decomposition of SiH3Cl* to SiH3* + Cl* on Co/Si-terminated CoSi(100) preloaded with 1.9 (EtCp)/nm², A = 1.56 nm² by rev-vdW-DF2 (remark: this method missed its lab check on clean surfaces' barriers) -> reverse activation barrier from the separately adsorbed products 0.57 eV, energy of the transition state relative to the gas-phase reactant -1.28 eV
bond cleavage in BH3* to yield BH2* and H* on Mo(110) with an acetylacetonate adlayer of 2.3 ligands nm⁻², 1.75 nm² cell, acac: acetylacetonate by rev-vdW-DF2 (remark: this method missed its lab check on clean surfaces' barriers; the layer rearranges into a higher form than its reference, and a lower one may exist; the layer has a lower arrangement that the search missed; the barrier may be too high, as the path starts above the reactants' lowest state) -> reverse activation barrier from the separately adsorbed products 0.48 eV